DFT results

We ran RPBE on r2SCAN+rVV10 geometries on a short-circuited CoSi2(001)/Hf0.5Zr0.5O2(001)/CoSi2(001) capacitor with a ferroelectric Pca2_1 film and Si-terminated electrodes (8 cation planes thick, ordered alloy, fluorite-type CoSi2 strained to fit the film, abrupt single-domain model, polarization counted from cubic fluorite, with 1/2 N added for each outermost cation at its top interface, polarized away from the top interface) (remark: not checked against measurements; the electrode is strained by up to 5.1%) and found that its shift in the top-electrode electron injection barrier, referenced to the stoichiometric interface is -0.31 eV.
When a shorted metal-ferroelectric-metal structure of Pca2_1 ZrO2(111) with Ru(0001) as top and bottom electrodes (6 cation planes thick, hcp Ru strained to fit the film, abrupt single-domain model, polarization counted from cubic fluorite, with 1 O added for each outermost cation at its top interface, polarized away from the top interface) is calculated with r2SCAN+rVV10 (remark: not checked against measurements), the shift in the top-electrode electron injection barrier, referenced to the stoichiometric interface is 0.86 eV.
We ran RPBE on r2SCAN+rVV10 geometries on a shorted Hf0.5Zr0.5O2-based FeCAP (Pca21 phase, (111) orientation) with Rh(111) electrodes (6 cation planes thick, ordered alloy, fcc Rh strained to fit the film, abrupt single-domain model, polarization counted from cubic fluorite, with 1/2 O added for each outermost cation at its top interface, polarized toward the top interface) (remark: not checked against measurements) and found that its shift in the top-electrode electron injection barrier, referenced to the stoichiometric interface is 0.62 eV.
When a wurtzite Al0.67Sc0.33N(0001) thin-film capacitor with its top and bottom Pt(111) electrodes shorted together (8 cation planes thick, ordered alloy with zigzag chains of the rarer cation, fcc Pt strained to fit the film, single domain, with 1/3 O added for each outermost cation at its top interface, polarized toward the top interface) is calculated with RPBE on r2SCAN+rVV10 geometries (remark: not checked against measurements; an interface reacted), the shift in the top-electrode electron injection barrier, referenced to the stoichiometric interface is -1.18 eV.
We ran r2SCAN+rVV10 on a shorted capacitor of polar (Pca21) ZrO2 (001) between W(110) electrodes (8 cation planes thick, bcc W strained to fit the film, abrupt single-domain model, polarization counted from cubic fluorite, with 1/2 H added for each outermost cation at its top interface, polarized away from the top interface) (remark: not checked against measurements) and found that its shift in the top-electrode electron injection barrier, referenced to the stoichiometric interface is -0.03 eV.
When a wurtzite Al0.67Sc0.33N(0001) thin-film capacitor with its top and bottom Mo(110) electrodes shorted together (8 cation planes thick, ordered alloy with zigzag chains of the rarer cation, bcc Mo strained to fit the film, abrupt single-domain model, with Al in place of all the outermost cations at its top interface, polarized away from the top interface) is calculated with LDA on r2SCAN+rVV10 geometries (remark: not checked against measurements), the shift in the top-electrode electron injection barrier, referenced to the stoichiometric interface is -0.10 eV.
When a shorted metal-ferroelectric-metal structure of Pca2_1 HfO2(001) with Mo(110) as top and bottom electrodes (8 cation planes thick, bcc Mo strained to fit the film, abrupt single-domain model, polarization counted from cubic fluorite, with 1/2 O removed and 1/2 N added for each outermost cation at its top interface, polarized toward the top interface) is calculated with RPBE on r2SCAN+rVV10 geometries (remark: not checked against measurements), the shift in the top-electrode electron injection barrier, referenced to the stoichiometric interface is -0.79 eV.
When a shorted metal-ferroelectric-metal structure of Pca2_1 Hf0.5Zr0.5O2(001) with Ti-terminated TiN(111) as top and bottom electrodes (8 cation planes thick, ordered alloy, rock-salt TiN strained to fit the film, abrupt single-domain model, polarization counted from cubic fluorite, with Sc in place of all the outermost cations and 1/2 O removed for each outermost cation at its top interface, polarized away from the top interface) is calculated with LDA on r2SCAN+rVV10 geometries (remark: not checked against measurements; the film became distorted at an interface; the reference film became distorted at an interface), the shift in the top-electrode electron injection barrier, referenced to the stoichiometric interface is 0.96 eV.
We ran r2SCAN+rVV10 on a shorted metal-ferroelectric-metal structure of Pca2_1 HfO2(111) with Ru(0001) as top and bottom electrodes (6 cation planes thick, hcp Ru strained to fit the film, abrupt single-domain model, polarization counted from cubic fluorite, with 1/2 O removed for each outermost cation at its top interface, polarized away from the top interface) (remark: not checked against measurements) and found that its shift in the top-electrode electron injection barrier, referenced to the stoichiometric interface is -0.18 eV.
We ran LDA on r2SCAN+rVV10 geometries on a shorted metal-ferroelectric-metal structure of Pca2_1 Hf0.5Zr0.5O2(001) with O-terminated IrO2(100) as top and bottom electrodes (8 cation planes thick, ordered alloy, rutile IrO2 strained to fit the film, abrupt single-domain model, polarization counted from cubic fluorite, with 1/2 N added for each outermost cation at its top interface, polarized toward the top interface) (remark: not checked against measurements; the reference film became distorted at an interface) and found that its shift in the top-electrode electron injection barrier, referenced to the stoichiometric interface is 0.88 eV.
We ran r2SCAN+rVV10 on a wurtzite AlN(0001) thin-film capacitor with its top and bottom Pt(111) electrodes shorted together (8 cation planes thick, fcc Pt strained to fit the film, abrupt single-domain model, with 1/3 N removed and 1/3 O added for each outermost cation at its top interface, polarized toward the top interface) (remark: not checked against measurements; an electrode reconstructed; an electrode reconstructed in the reference capacitor) and found that its shift in the top-electrode electron injection barrier, referenced to the stoichiometric interface is -0.80 eV.
When a shorted metal-ferroelectric-metal structure of Pca2_1 Hf0.5Zr0.5O2(111) with Ru(0001) as top and bottom electrodes (6 cation planes thick, ordered alloy, hcp Ru strained to fit the film, abrupt single-domain model, polarization counted from cubic fluorite, with In in place of all the outermost cations and 1/2 O removed for each outermost cation at its top interface, polarized toward the top interface) is calculated with r2SCAN+rVV10 (remark: not checked against measurements), the shift in the top-electrode electron injection barrier, referenced to the stoichiometric interface is 0.88 eV.